First-principles data

According to transition-state theory on ωB97M-V//r2SCAN+rVV10, the reaction O-H* + Mo(MeCp)(CO)2(NO) → O-Mo(CO)2(NO)* + MeCpH (Mo(MeCp)(CO)2(NO) = dicarbonyl(methylcyclopentadienyl)(nitrosyl)molybdenum) on methyl-terminated amorphous SiO2 with residual OH (2.8 Si-CH3 and 1.4 OH per nm²), a model of SiOCH (1.45 nm² supercell, gas pressure 10 Pa) (remark: r2SCAN+rVV10 missed its lab check on sticking probabilities; one patch of a glass that a learned potential made; the slab may have a lower form) has a log10 of the site-normalized net reaction rate in s⁻¹ at 150 °C, with competing channels neglected of -11.0, a log10 of the site-normalized net reaction rate in s⁻¹ at 250 °C, with competing channels neglected of -9.0, a log10 of the site-normalized net reaction rate in s⁻¹ at 350 °C, with competing channels neglected of -7.8 and a log10 of the site-normalized net reaction rate in s⁻¹ at 450 °C, with competing channels neglected of -7.0.